Calculated properties

r2SCAN predicts that L12 AgPt3 (Pm-3m) has a bulk modulus B<sub>0</sub> of 224 GPa.

SevenNet-0 (machine-learned potential) gives Sr5P3O12 (P-1) a bulk modulus B<sub>0</sub> of 65 GPa.

MACE-MPA-0 (machine-learned potential) gives ordered CdSe<sub>0.25</sub>S<sub>0.75</sub> (P-43m) a bulk modulus B<sub>0</sub> of 48 GPa.

PBEsol gives Mo2 Nb1 (Fmmm) a bulk modulus B<sub>0</sub> of 250 GPa.

PET-OMat-S (machine-learned potential) predicts that Ta2WNb2MoC3N3 (Cm) has a bulk modulus B<sub>0</sub> of 319 GPa.

EAM (force field) predicts that Pt3Pd2 (C2/m) has a bulk modulus B<sub>0</sub> of 278 GPa.

MACE-MPA-0 (machine-learned potential) gives Hf3 La4 O12 (R-3) a bulk modulus B<sub>0</sub> of 146 GPa.

r2SCAN gives As3 P1 Te4 Th4 (I-42m) a bulk modulus B<sub>0</sub> of 78 GPa.

PET-OMat-S+D3(BJ) (machine-learned potential) gives Cu3TaTeSe3 (R3m) a bulk modulus B<sub>0</sub> of 38 GPa.

PET-OMAD-S (machine-learned potential) gives InAl6 (C2/m) a bulk modulus B<sub>0</sub> of 69 GPa.

PET-OMAD-S+D3(BJ) (machine-learned potential) gives ordered Sn<sub>0.5</sub>Ge<sub>0.5</sub>Se<sub>2</sub> (C2/m) a bulk modulus B<sub>0</sub> of 48 GPa.

SevenNet-l3i5 (machine-learned potential) predicts that C1 N2 Ti2 V1 (P3m1) has a bulk modulus B<sub>0</sub> of 306 GPa.

MACE-MPA-0 (machine-learned potential) predicts that HgCdTe2 (I-42d) has a bulk modulus B<sub>0</sub> of 35 GPa.

r2SCAN gives Ta6CN2 (P312) a bulk modulus B<sub>0</sub> of 296 GPa.

Stillinger-Weber (force field) predicts that ordered Hg<sub>0.25</sub>Zn<sub>0.75</sub>Te<sub>0.25</sub>Se<sub>0.75</sub> (Cm) has a bulk modulus B<sub>0</sub> of 66 GPa.

MACE-MPA-0 (machine-learned potential) gives ordered GaAl<sub>0.5</sub>In<sub>0.5</sub>O<sub>3</sub> (Cm) a bulk modulus B<sub>0</sub> of 141 GPa.

EAM (force field) predicts that Fe1 Ti1 (Pm-3m) has a bulk modulus B<sub>0</sub> of 141 GPa.

PBE predicts that TiNbRu4Al2 (R-3m) has a bulk modulus B<sub>0</sub> of 219 GPa.

PBEsol predicts that zinc-blende AlP has a bulk modulus B<sub>0</sub> of 87 GPa. Measurements on it find a bulk modulus of 95 GPa.

PBEsol+D3(BJ) predicts that zinc-blende CdTe (F-43m) has a bulk modulus B<sub>0</sub> of 46 GPa. Experimentally, it has a bulk modulus of 42 GPa (zincblende).

MACE-MPA-0 (machine-learned potential) gives Si4 Ti1 V1 (P2/c) a bulk modulus B<sub>0</sub> of 162 GPa.

GFN1-xTB (tight binding) gives N4 Nb1 Ti3 (Cmmm) a bulk modulus B<sub>0</sub> of 241 GPa.

MACE-MPA-0 (machine-learned potential) predicts that NaLiTa2O6 (R3) has a bulk modulus B<sub>0</sub> of 103 GPa.

LDA gives ordered In<sub>0.5</sub>Sc<sub>0.5</sub>N (Pmmn) a bulk modulus B<sub>0</sub> of 208 GPa.

PET-MAD-S 1.6+D3(BJ) (machine-learned potential) predicts that Sb4SSe2Te3 (Cm) has a bulk modulus B<sub>0</sub> of 28 GPa.

PET-OMat-S (machine-learned potential) gives ordered Cd<sub>0.2</sub>Hg<sub>0.2</sub>Zn<sub>0.6</sub>S (R3m) a bulk modulus B<sub>0</sub> of 59 GPa.

PET-OMAD-S (machine-learned potential) gives Al9 Nb2 Ti1 (C2/m) a bulk modulus B<sub>0</sub> of 110 GPa.

PBE+D3(BJ) predicts that LaOI (P4/nmm) has a bulk modulus B<sub>0</sub> of 32 GPa.

MACE-MPA-0 (machine-learned potential) gives IrPd (P4/mmm) a bulk modulus B<sub>0</sub> of 261 GPa.

MACE-MPA-0 (machine-learned potential) predicts that InAl2GaSb4 (Pmm2) has a bulk modulus B<sub>0</sub> of 48 GPa.

PBEsol gives Ag1 Co1 Sb2 Y2 (R3m) a bulk modulus B<sub>0</sub> of 92 GPa.

PBE gives ordered Sn<sub>0.5</sub>Si<sub>0.25</sub>Ge<sub>0.25</sub>O<sub>2</sub> (Immm) a bulk modulus B<sub>0</sub> of 188 GPa.